Simulation summary

| Formula | Symmetry | System | Theory | Remark | Vacancy–solute binding energy, positive for attraction [eV] |
|---|---|---|---|---|---|
| N3 Nb4 | I4/mmm | Sc diffusion via vacancies, on Nb's site, paired with a vacancy of Nb | optB86b-vdW on r2SCAN geometries | not checked against measurements | 0.06 |
| Ru2Al3 | I4/mmm | Ga migration by the vacancy mechanism, on Ru's site, paired with a vacancy of Ru | RPBE on r2SCAN geometries | not checked against measurements | 0.42 |
| vanadium mononitride (VN) | P6̄m2 | Be diffusion via vacancies, on V's site, paired with a vacancy of V | RPBE on r2SCAN geometries | not checked against measurements; a structure wasn't relaxed in its final electronic state | 1.17 |
| Al3 Ni2 | P3̄m1 | Cd diffusion via vacancies, starting from Cd on Ni's site and a vacancy of Ni, whose lowest pair has Cd moved to Al's site | optB86b-vdW on r2SCAN geometries | not checked against measurements; the host rearranges differently round the pair and the lone vacancy | 0.31 |
| TiAl3 | I4/mmm | Ru migration by the vacancy mechanism, starting from Ru on Al's site and a vacancy of Al, whose lowest pair has Ru moved to Ti's site | RPBE on r2SCAN geometries | not checked against measurements; the host rearranges differently round the pair and the lone vacancy | 0.77 |
| Ti2CN | I41/amd | Zr migration by the vacancy mechanism, an ordered alloy, on Ti's site, paired with a vacancy of Ti | PBEsol on r2SCAN geometries | not checked against measurements | 0.14 |
| titanium diboride (TiB₂) | P6/mmm | vanadium diffusion via vacancies, on Ti's site, paired with a vacancy of Ti | RPBE on r2SCAN geometries | not checked against measurements; may not be converged with the cell's size | 0.24 |
| pentatitanium trisilicide (Ti₅Si₃) | P6₃/mcm | Bi diffusion via vacancies, on Ti's site, paired with a vacancy of Ti | r²SCAN | not checked against measurements | 0.43 |
| Al1 Sc1 | Pm3̄m | Sb diffusion via vacancies, on Al's site, paired with a vacancy of Al | RPBE on r2SCAN geometries | not checked against measurements | 0.34 |
| HfN | Fm-3m | Pd migration by the vacancy mechanism, on Hf's site, paired with a vacancy of Hf | PBEsol on r2SCAN geometries | not checked against measurements | 0.09 |
| niobium(IV) carbide (NbC) | Fm3̄m | Sc diffusion via vacancies, on Nb's site, paired with a vacancy of Nb | RPBE on r2SCAN geometries | not checked against measurements; the ideal crystal is unstable in this method | -0.07 |
| titanium monosilicide (TiSi) | Pnma | Au diffusion via vacancies, on Ti's site, paired with a vacancy of Ti, axes b < c < a | RPBE on r2SCAN geometries | not checked against measurements | 0.49 |
| hafnium diboride (HfB₂) | P6/mmm | Os diffusion via vacancies, on Hf's site, paired with a vacancy of Hf | optB86b-vdW on r2SCAN geometries | not checked against measurements; may not be converged with the cell's size | 0.85 |
| molybdenum mononitride (MoN) | Pnma | Nb diffusion via vacancies, on Mo's site, paired with a vacancy of Mo, axes b < c < a | r²SCAN | not checked against measurements; the perfect host can distort, which makes this less sure | 0.26 |
| tungsten monocarbide (WC) | P6̄m2 | Y diffusion via vacancies, on W's site, paired with a vacancy of W | r²SCAN | not checked against measurements; may not be converged with the cell's size | 1.48 |
| rhodium aluminide (RhAl) | Pm3̄m | Li diffusion via vacancies, on Rh's site, paired with a vacancy of Rh | r²SCAN | not checked against measurements | 0.07 |
| hafnium monocarbide (HfC) | Fm3̄m | Cr diffusion via vacancies, on Hf's site, paired with a vacancy of Hf | PBEsol on r2SCAN geometries | not checked against measurements | 1.19 |
| NbB2 | P6/mmm | Ti migration by the vacancy mechanism, on Nb's site, paired with a vacancy of Nb | optB86b-vdW on r2SCAN geometries | not checked against measurements | 0.00 |
| tantalum monocarbide (TaC) | Fm3̄m | Sc diffusion via vacancies, on Ta's site, paired with a vacancy of Ta | r²SCAN | not checked against measurements | -0.10 |
| titanium mononitride (TiN) | Fm3̄m | Bi diffusion via vacancies, on N's site, paired with a vacancy of N | r²SCAN | not checked against measurements | 0.32 |
| dinickel silicide (Ni₂Si) | Pnma | Ag diffusion via vacancies, on Ni's site, paired with a vacancy of Ni, axes b < a < c | PBEsol on r2SCAN geometries | not checked against measurements | 0.23 |
| N2 Ta1 Ti1 | I4₁/amd | diffusion of N-site Cd via N vacancies, an ordered alloy | r²SCAN | not checked against measurements | 0.36 |
| titanium silicocarbide (Ti₃SiC₂) | P6₃/mmc | Zn diffusion via vacancies, on Si's site, paired with a vacancy of Si | r²SCAN | not checked against measurements | -0.03 |
| niobium mononitride (NbN) | P6̄m2 | Ga diffusion via vacancies, on Nb's site, paired with a vacancy of Nb | RPBE on r2SCAN geometries | not checked against measurements | 0.38 |